With r²SCAN+rVV10, we obtain for CH₄ adsorbed on hydroxylated α-Al₂O₃(11̄02), with 4.1 terminal OH and 4.1 bridging OH per nm² (molecularly adsorbed at 0.82 per nm²) an E_def(surface) of 0.00 eV, an energy cost of distorting the adsorbate from its free geometry to its adsorbed geometry of 0.00 eV, an interaction energy of the deformed adsorbate and surface of -0.22 eV, an adsorption energy contribution from nonlocal vdW correlation of -0.12 eV, an adsorption-induced change in zero-point energy of 0.04 eV and an ω_max of the adsorbate (harmonic) of 3142 1/cm.

With r²SCAN+rVV10, we obtain for GaMe3 adsorbed on AlN(10-10), with one F on each top Al and one H on each top N (molecularly adsorbed at 1.08 per nm²) an E_def(surface) of 0.04 eV, an energy cost of distorting the adsorbate from its free geometry to its adsorbed geometry of 0.07 eV, an interaction energy of the deformed adsorbate and surface of -0.85 eV and an adsorption energy contribution from nonlocal vdW correlation of -0.34 eV.